Simulation summary

We ran LAK ΔSCF on r2SCAN geometries on a Ga atom (with a share of the trapped electrons; neighbours O at 1.84, 1.84, 1.86 and 1.89 Å; nearest metal Ga at 2.70 Å; 2.25 Å from the defect) at an O vacancy (charge 0; the missing O was bonded to 1 In, 1 Ga and 2 Zn; nearest metals In at 1.9 Å, Zn at 2.0 Å, Zn at 2.2 Å, Ga at 2.3 Å and Zn at 3.6 Å) in underdense amorphous InGaZnO<sub>4</sub> of density 5.53 g/cm³ (remark: not checked against measurements; a learned potential made the glass) and found that its ΔE<sub>B</sub>(Ga 2p) with respect to the pristine-film Ga average is -0.07 eV.

We ran DFT (LDA) on La/Al co-doped SrTiO<sub>3</sub> perovskite (1 La replacing Sr and 1 Al replacing Ti per 4 f.u.) ((111) film strained to lattice-match SrRuO<sub>3</sub>, minimum-energy configuration among those sampled, P1 space group) (remark: not checked against measurements; for one orientation of the dopants) and found that its energy of the strained cell relative to the stress-free cell is 13.5 meV per formula unit, its average in-plane stress (tensile positive) is 3.5 GPa and its ε<sub>biaxial</sub> (positive in tension) is 1.01 %.

We ran RPBE//rev-vdW-DF2 on SiH<sub>3</sub>Cl adsorbed on (112)-oriented, Si-terminated tetragonal MoSi<sub>2</sub> after prior adsorption of 12.1 O atoms/nm² (slab area 1.24 × 10⁻¹⁴ cm² per cell) (remark: the same calculation in rev-vdW-DF2 missed its lab check on clean surfaces; the surface itself rearranges; the layer has a lower arrangement that the search missed; may include a further rebuilding of the surface; it binds differently on the clean surface) and found that its shift in adsorption energy vs. the clean surface (positive if weaker) is -0.05 eV.

When the reaction C5H9O2* + H2O → tBuCOOH + OH* at a full inhibitor layer of pivalic acid (bound by tBuCOOH + OH* → C5H9O2* + H2O; 2.8 per nm²) on a-SiO<sub>2</sub> (4.1 OH/nm²) (1.45 nm² supercell, gas pressure 10 Pa) is calculated with transition-state theory on optB88-vdW//r2SCAN+rVV10 (remark: r2SCAN+rVV10 missed its lab check on layers' densities and losses; a higher saddle may lie on the way; one patch of a glass that a learned potential made; the loss may only thin the layer; the slab has a lower form), the lg(r<sub>net</sub> / s⁻¹) per site, competing pathways excluded, T = 150 °C is -3.2, the lg(r<sub>net</sub> / s⁻¹) per site, competing pathways excluded, T = 250 °C is -2.5, the lg(r<sub>net</sub> / s⁻¹) per site, competing pathways excluded, T = 350 °C is -2.0 and the lg(r<sub>net</sub> / s⁻¹) per site, competing pathways excluded, T = 450 °C is -1.7.

We ran r2SCAN+rVV10 on a C atom (bonded to 3 H and C) of intact adsorbed acetic acid on clean Si(100)-p(2×2) surface with asymmetric dimers (adsorbed at an areal density of 0.85/nm²) and found that its length of the C–H bond is 1.09 Å, its C–C bond length is 1.50 Å and its vertical offset Δz from the highest non-H atom of the pre-adsorption surface is 2.5 Å.

When the etch step (*N)2(*NH)Si(OH) + HF(g) → (*N)2SiF(OH)···*NH2 (HF adding across the Si-N back bond (to *NH), with a neighbouring group of the surface as the proton's relay) on β-Si<sub>3</sub>N<sub>4</sub>(0001) with 6.0 × 10¹⁴ OH/cm² and 6.0 × 10¹⁴ NH/cm² (simulation box with 1.50 nm² in-plane area) is calculated with rev-vdW-DF2//r2SCAN+rVV10 (remark: not checked against measurements; the surface is metastable, as it has a lower form), the energy of adsorption before reaction (negative = favourable) is -0.51 eV, the reaction energy from separated reactants to product is 0.39 eV and the ΔE<sub>r</sub> for the best of the sites examined (separated reactants to product) is 0.36 eV.

We ran ωB97M-V/SMD//B3LYP-D4 on the first transition state in the aqueous cleavage of the Si-N bond of SiF3-NHSiH3 (a cluster model of silicon nitride) by water (helped by NH4⁺) (3 further explicit waters, etchant at 1 mol/L, associative path; at this point: Si-O forms) and found that its Si(central)–N(leaving) Wiberg index is 0.85, its IAO-derived charge of the silicon center is 2.03 e, its IAO-derived partial atomic charge on the N being displaced is -1.20 e and its Wiberg index for the partially formed Si-O bond is 0.13.

When a suspended 0.61 nm diameter [110]-oriented nanowire of AlPt (P2<sub>1</sub>3) (Al<sub>7</sub>Pt<sub>7</sub> per period, 14 atoms in total) is calculated with DFT (r2SCAN) (remark: partly reconstructed from the ideal cut), the density of states at the Fermi level is 0.462 states/(eV atom).